Compound	Space group	System	Method	Remark	Result
InGa₂AlAs₄	Cm	-	r2SCAN+rVV10	doubtful: it includes the strain energy of another functional's geometry	formation energy -0.44 eV atom⁻¹
Zr₂SSeTe₂	P3m1	at 1.5 gigapascals	HSE06+D3(BJ)	-	computed band gap 0.00 eV
Mg3ZnO4	Pmm2	+1.5% biaxial strain in the (001) plane	PBEsol	without LO-TO splitting	top zone-centre optical mode 542 1/cm
SrCaAgAs	F4̄3m	-	r2SCAN	-	formation energy -0.80 eV atom⁻¹
Sc₂HfTe₄	Cmmm	(001) in-plane biaxial strain of +1%	SevenNet-0 (machine-learned potential)	-	wavenumber of the lowest-lying optical phonon at the Brillouin zone centre (negative if imaginary) -38.46 1/cm
RuCu2Al3	P4/mmm	-	PBEsol	-	average volume per atom 13.0 A^3/atom
Ag₂InAlSeS₃	P1	-	DD-PBE0	-	computed lowest direct bandgap 2.129 eV
YCo₄Ga	F4̄3m	-	PBEsol	without LO-TO splitting	top zone-centre optical mode 323 1/cm